First-principles data

With r²SCAN linear response, mean field, we obtain for Ca3Fe2O4Br2 [I4/mmm] a mean-field Néel temperature T_N from linear-response theory of 1414 K.
Calculations on CuFeSe2 (copper iron selenide) [I-42d, tetragonal] with r²SCAN linear response, mean field yield a mean-field Néel temperature T_N from linear-response theory of 1010 K.
Calculations on NaTlPdF6 [R3] (transition: Néel) with r²SCAN linear response yield a mean-field Néel temperature T_N from linear-response theory of 47 K and a Weiss temperature from linear-response exchange parameters of -116 K.
With r²SCAN linear response, mean field, we obtain for Na2MnSe2 (sodium manganese selenide) [Ibam, orthorhombic] (transition: Néel) a mean-field Néel temperature T_N from linear-response theory of 937 K.
Calculations on NiAs-type MnSe [P63/mmc, hexagonal] with r²SCAN linear response, mean field yield a mean-field Néel temperature T_N from linear-response theory of 631 K.